Simulation summary

Compound  Case  Method  Remark  Minimum harmonic wavenumber among the band's modes [1/cm]  max. harmonic freq. in the band [1/cm]  ω_harm for an E-field along the surface normal [1/cm]  Harmonic wavenumber ν̃ probed by an in-plane electric field [1/cm]
α-cristobalite SiO2(101) with 4.9 single silanols per nm²  band of the Hf-O stretch of OH bonded to Hf (mixed with the bend of OH bonded to Hf; the 3rd highest in wavenumber of 3 such; 2 modes per cell) at the reacting site before the step Hf-O-H* + InMe3 → Hf-O-InMe2* + CH4 (earlier: HfCl4 binds at O-H and loses Cl as HCl, then H2O replaces the grafted group's Cl with OH, releasing HCl (three times)), 1.6 nm² cell  r2SCAN+rVV10  such values missed their lab check in r2SCAN+rVV10  536  552  538  546